Computed values

Calculations on a (110)-oriented surface of zinc-blende gallium(III) nitride (t_film = 6.4 Å) with GGA-PBE yield a mean distance to the nearest neighbour of 1.905 Å, a distance between the film's outermost nuclei of 4.888 Å and a shortest distance between two atoms of 1.864 Å.
Calculations on a (112̄0)-oriented surface of ordered Cd₀.₅Zn₀.₅S₀.₅Se₀.₅ in P3m1 (t_film = 4.0 Å) with GGA-PBEsol yield a mean distance to the nearest neighbour of 2.328 Å, a distance between the film's outermost nuclei of 2.417 Å and a shortest distance between two atoms of 2.252 Å.
With GGA-PBEsol, we obtain for a (001)-oriented surface of ordered Hf₀.₅Ti₀.₅O₂ in P2₁ (t_film = 10.2 Å) a mean distance to the nearest neighbour of 1.926 Å, a distance between the film's outermost nuclei of 9.803 Å and a shortest distance between two atoms of 1.814 Å.
Calculations on a (001)-oriented surface of IrPd₂NiGe₂ in P4̄m2 (t_film = 6.4 Å) with GGA-PBEsol yield a mean distance to the nearest neighbour of 2.542 Å, a distance between the film's outermost nuclei of 4.235 Å and a shortest distance between two atoms of 2.498 Å.
Calculations on a sheet of FeC2N2S2 in C2/m (1 layer) with rev-vdW-DF2 yield a mean distance to the nearest neighbour of 1.424 Å, a height between the outermost atoms of 3.338 Å, a lattice constant a of 3.600 Å and a lattice constant b of 10.51 Å.
With GGA-PBEsol, we obtain for the (11-20) surface of HgZnS2 in R3m (4.0 Å film) a mean distance to the nearest neighbour of 2.305 Å, a distance between the film's outermost nuclei of 2.574 Å and a shortest distance between two atoms of 2.242 Å.
Calculations on a (100)-oriented surface of PdNiGe in P4/nmm (t_film = 3.6 Å) with GGA-PBEsol yield a mean distance to the nearest neighbour of 2.414 Å, a distance between the film's outermost nuclei of 2.010 Å and a shortest distance between two atoms of 2.377 Å.
Calculations on a (112̄0)-oriented surface of ordered AlP₀.₂₅As₀.₅Sb₀.₂₅ in R3m (t_film = 10.2 Å) with GGA-PBE yield a mean distance to the nearest neighbour of 2.452 Å, a distance between the film's outermost nuclei of 9.376 Å and a shortest distance between two atoms of 2.336 Å.
Calculations on a (0001)-oriented surface of Sn₃Bi₂ in P3̄m1 (t_film = 7.0 Å) with GGA-PBE yield a mean distance to the nearest neighbour of 3.139 Å, a distance between the film's outermost nuclei of 3.577 Å and a shortest distance between two atoms of 3.092 Å.
With GGA-PBEsol, we obtain for a (101̄0)-oriented surface of SiC (silicon carbide) in P6₃/mmc (t_film = 9.9 Å) a mean distance to the nearest neighbour of 1.993 Å, a distance between the film's outermost nuclei of 8.863 Å and a shortest distance between two atoms of 1.959 Å.
Calculations on a sheet of Hf2Se3S in Cm (2 layers) with PBE+D3(BJ) yield a mean distance to the nearest neighbour of 2.606 Å, a height between the outermost atoms of 9.278 Å and a mean spacing of the layers of 6.053 Å.
Calculations on a (010)-oriented surface of baddeleyite-type hafnium dioxide (t_film = 7.8 Å) with GGA-PBE yield a mean distance to the nearest neighbour of 2.020 Å, a distance between the film's outermost nuclei of 6.778 Å and a shortest distance between two atoms of 1.924 Å.
Calculations on a (110)-oriented surface of WAs₂ (tungsten diarsenide) in C2/m (t_film = 6.2 Å) with GGA-PBE yield a mean distance to the nearest neighbour of 2.550 Å, a distance between the film's outermost nuclei of 5.360 Å and a shortest distance between two atoms of 2.526 Å.
With GGA-PBEsol, we obtain for a (001)-oriented surface of Cr₃S₄ in C2/m (t_film = 15.5 Å) (remark: not the ground state) a mean distance to the nearest neighbour of 2.290 Å, a distance between the film's outermost nuclei of 14.90 Å and a shortest distance between two atoms of 2.182 Å.
Calculations on a (101̄0)-oriented surface of Mg₂Zn in P6̄2m (t_film = 18.5 Å) with GGA-PBE yield a mean distance to the nearest neighbour of 2.861 Å, a distance between the film's outermost nuclei of 17.17 Å and a shortest distance between two atoms of 2.724 Å.
With PBE+D3(BJ), we obtain for a freestanding sheet of ordered In₀.₅Ga₀.₅S in P3m1 (4-layer) a mean distance to the nearest neighbour of 2.446 Å, a height between the outermost atoms of 28.61 Å and a mean spacing of the layers of 7.890 Å.
With GGA-PBE, we obtain for a (112̄0)-oriented surface of Au₂CdHfSn₂ in R3m (t_film = 9.2 Å) a mean distance to the nearest neighbour of 2.801 Å, a distance between the film's outermost nuclei of 7.505 Å and a shortest distance between two atoms of 2.698 Å.
With GGA-PBEsol, we obtain for the (111) surface of Rb2SbCl6 in Fm-3m (5.8 Å film) a mean distance to the nearest neighbour of 2.702 Å, a distance between the film's outermost nuclei of 2.852 Å and a shortest distance between two atoms of 2.517 Å.
With GGA-PBE, we obtain for a freestanding sheet of ordered Si₀.₂₅Ge₀.₇₅C a mean distance to the nearest neighbour of 1.832 Å, a height between the outermost atoms of 0.000 Å, a lattice constant a of 6.433 Å, a mean distance from Si to its 3 nearest neighbours of 1.803 Å and a mean distance from Ge to its 3 nearest neighbours of 1.876 Å.
Calculations on a (110)-oriented slab of LuAuSn (approx. thickness 7 Å, Hg instead of the outermost Au) with GGA-PBE yield a mean distance to the nearest neighbour of 2.902 Å, a height between the outermost atoms of 5.410 Å and a distance from a replaced site to the nearest atom of the rest of the film of 2.918 Å.
Calculations on the (11-20) surface of delta-WN in P-6m2 (8.6 Å film) with GGA-PBE yield a mean distance to the nearest neighbour of 2.141 Å, a distance between the film's outermost nuclei of 7.045 Å and a shortest distance between two atoms of 2.101 Å.
With r2SCAN meta-GGA, we obtain for a (001)-oriented surface of RhTe₂ (rhodium ditelluride) in Pa3̄ (t_film = 9.6 Å) a mean distance to the nearest neighbour of 2.624 Å, a distance between the film's outermost nuclei of 8.174 Å and a shortest distance between two atoms of 2.583 Å.
Calculations on a (112̄0)-oriented surface of ordered Hg₀.₅Zn₀.₅Se₀.₅Te₀.₅ in R3m (t_film = 6.5 Å) with GGA-PBEsol yield a mean distance to the nearest neighbour of 2.498 Å, a distance between the film's outermost nuclei of 4.665 Å and a shortest distance between two atoms of 2.374 Å.
With GGA-PBE, we obtain for a (112̄0)-oriented surface of CaEu in P6̄m2 (t_film = 5.8 Å) a mean distance to the nearest neighbour of 3.792 Å, a distance between the film's outermost nuclei of 4.020 Å and a shortest distance between two atoms of 3.777 Å.
Calculations on a (001)-oriented surface of W₂MoSi₆ in C222 (t_film = 19.8 Å) with GGA-PBEsol yield a mean distance to the nearest neighbour of 2.513 Å, a distance between the film's outermost nuclei of 17.69 Å and a shortest distance between two atoms of 2.427 Å.
Calculations on the (110) surface of Ca3BN3 in P4/mmm (10.0 Å film) with GGA-PBEsol yield a mean distance to the nearest neighbour of 1.882 Å, a distance between the film's outermost nuclei of 7.508 Å and a shortest distance between two atoms of 1.354 Å.
Calculations on a (100)-oriented surface of WTaSi₄ in Cmmm (t_film = 4.6 Å) with GGA-PBE yield a mean distance to the nearest neighbour of 2.577 Å, a distance between the film's outermost nuclei of 2.723 Å and a shortest distance between two atoms of 2.544 Å.
Calculations on the (100) surface of Cd2SSe in Pmn21 (4.2 Å film) with DFT-LDA yield a mean distance to the nearest neighbour of 2.453 Å, a distance between the film's outermost nuclei of 2.689 Å and a shortest distance between two atoms of 2.419 Å.
Calculations on a (010)-oriented surface of Ta₃CN₂ in Amm2 (t_film = 9.2 Å) with GGA-PBE yield a mean distance to the nearest neighbour of 2.057 Å, a distance between the film's outermost nuclei of 8.263 Å and a shortest distance between two atoms of 1.985 Å.
Calculations on a (110)-oriented surface of B11 TiAg (t_film = 8.1 Å) with GGA-PBEsol yield a mean distance to the nearest neighbour of 2.768 Å, a distance between the film's outermost nuclei of 6.084 Å and a shortest distance between two atoms of 2.714 Å.
With GGA-PBE, we obtain for a (110) film of LiZnN (about 10 Å thick, with Ag for the outermost Li) a mean distance to the nearest neighbour of 2.077 Å, a height between the outermost atoms of 10.75 Å and a distance from a replaced site to the nearest atom of the rest of the film of 2.427 Å.
With DFT-LDA, we obtain for a (001)-oriented surface of bridgmanite (magnesium metasilicate) (t_film = 4.7 Å) a mean distance to the nearest neighbour of 1.762 Å, a distance between the film's outermost nuclei of 4.034 Å and a shortest distance between two atoms of 1.646 Å.